r2SCAN+rVV10 predicts that amorphous La0.53Ti0.33Si0.14Ox (remark: a learned potential made the glass; this method failed its lab check; its conductivities tend to be low) has a thermal conductivity at 100 K from Allen-Feldman theory of 0.395 W/m·K, a thermal conductivity at 150 K from Allen-Feldman theory of 0.526 W/m·K, a thermal conductivity at 200 K from Allen-Feldman theory of 0.619 W/m·K, a thermal conductivity at 250 K from Allen-Feldman theory of 0.684 W/m·K, a thermal conductivity at 400 K from Allen-Feldman theory of 0.787 W/m·K and a thermal conductivity at 500 K from Allen-Feldman theory of 0.819 W/m·K.

r2SCAN+rVV10 predicts that amorphous Ge20Te58S22 (remark: a learned potential made the glass; this method failed its lab check; its conductivities tend to be low) has a thermal conductivity at 600 K from Allen-Feldman theory of 0.128 W/m·K.

r2SCAN+rVV10 predicts that amorphous Ge29Ga14Se40Te17 (remark: a learned potential made the glass; this method failed its lab check; its conductivities tend to be low) has a thermal conductivity at 600 K from Allen-Feldman theory of 0.184 W/m·K.

r2SCAN+rVV10 gives amorphous Sb–Se–S (23 at.% Sb, 51 at.% Se and 26 at.% S) (remark: a learned potential made the glass; this method failed its lab check; its conductivities tend to be low) a thermal conductivity at 100 K from Allen-Feldman theory of 0.131 W/m·K, a thermal conductivity at 150 K from Allen-Feldman theory of 0.137 W/m·K, a thermal conductivity at 200 K from Allen-Feldman theory of 0.140 W/m·K, a thermal conductivity at 250 K from Allen-Feldman theory of 0.141 W/m·K, a thermal conductivity at 400 K from Allen-Feldman theory of 0.143 W/m·K and a thermal conductivity at 500 K from Allen-Feldman theory of 0.143 W/m·K.

r2SCAN+rVV10 gives amorphous In0.32Zn0.3Zr0.23Hf0.15Ox (remark: a learned potential made the glass; this method failed its lab check; its conductivities tend to be low) a thermal conductivity at 100 K from Allen-Feldman theory of 0.451 W/m·K, a thermal conductivity at 150 K from Allen-Feldman theory of 0.610 W/m·K, a thermal conductivity at 200 K from Allen-Feldman theory of 0.722 W/m·K, a thermal conductivity at 250 K from Allen-Feldman theory of 0.799 W/m·K, a thermal conductivity at 400 K from Allen-Feldman theory of 0.916 W/m·K and a thermal conductivity at 500 K from Allen-Feldman theory of 0.951 W/m·K.

r2SCAN+rVV10 gives amorphous Al-Y-O-N (cation ratio Al:Y = 54:46, N/(N+O) = 0.12) (remark: a learned potential made the glass; this method failed its lab check; its conductivities tend to be low) a thermal conductivity at 100 K from Allen-Feldman theory of 0.443 W/m·K, a thermal conductivity at 150 K from Allen-Feldman theory of 0.633 W/m·K, a thermal conductivity at 200 K from Allen-Feldman theory of 0.771 W/m·K, a thermal conductivity at 250 K from Allen-Feldman theory of 0.870 W/m·K, a thermal conductivity at 400 K from Allen-Feldman theory of 1.03 W/m·K and a thermal conductivity at 500 K from Allen-Feldman theory of 1.08 W/m·K.

r2SCAN+rVV10 predicts that amorphous Si-O-N (N/(N+O) = 0.9) (remark: a learned potential made the glass; this method failed its lab check; its conductivities tend to be low) has a thermal conductivity at 600 K from Allen-Feldman theory of 1.85 W/m·K.

r2SCAN+rVV10 predicts that amorphous germanium-sulfur (50 at.% Ge and 50 at.% S) (remark: a learned potential made the glass; this method failed its lab check; its conductivities tend to be low) has a thermal conductivity at 600 K from Allen-Feldman theory of 0.263 W/m·K.